Formula; Symmetry; System; Theory; Result
SnHfO4; Cmmm, #65; -; GW (G0W0@PBE); computed minimum direct energy gap 3.687 eV
SnSi5; P2_1/m, #11; -1% equibiaxial strain in (001); PET-MAD-S 1.6 (machine-learned potential); average volume per atom 22.0 Å³ per atom